Computed values

We ran r²SCAN on K2BrClF8 in Immm, no. 71 and found that its avg. Bader vol. (K) is 20.1 Å³, its avg. Bader vol. (Br) is 18.8 Å³, its avg. Bader vol. (Cl) is 12.5 Å³ and its avg. Bader vol. (F) is 14.8 Å³.